{"formula": "cubic perovskite SrFeO₃", "xc": "r2SCAN", "density [g/cc]": 5.67, "E_hull (compound itself excluded from the hull) [meV atom⁻¹]": -31, "E_coh [eV atom⁻¹]": 5.27, "density of states at the Fermi level [per eV per atom]": 0.17, "experimental value": "density = 5.488 g/cm³ (perovskite, from unit-cell volume)"}
{"formula": "Y₂Hf₂O₅S₂", "sg": "#139", "case": "(001) face", "xc": "r2SCAN", "ionisation energy [eV]": 6.9}
{"formula": "Sc₅GeTe₅", "sg": "#12", "xc": "r2SCAN+rVV10", "cell volume per atom [Å^3/atom]": 26}
{"formula": "VMnCoGa", "sg": "#216", "case": "non-spin-polarized", "xc": "r2SCAN", "incompressibility [GPa]": 236}
{"formula": "Sr3IrO6", "sg": "P21/c", "xc": "r2SCAN", "lowest optical phonon frequency at Γ [1/cm]": 71}
{"formula": "LiNb₂Ru₃", "sg": "#164", "xc": "r2SCAN", "root-mean-square Fermi speed ⟨v_F²⟩^(1/2) [10⁵ m/s]": 7.24, "ħω_p,a [eV]": 4.12, "plasma energy along the b direction [eV]": 4.12, "c-axis plasma energy ħω_p [eV]": 5.66}
{"formula": "SrHgPb", "sg": "#186", "xc": "r2SCAN+rVV10", "elastic shear modulus [GPa]": 25, "elastic modulus (E) [GPa]": 63}
{"formula": "Ti₂NbBi", "sg": "#131", "case": "(221) face", "xc": "LDA", "work function [eV]": 4.0}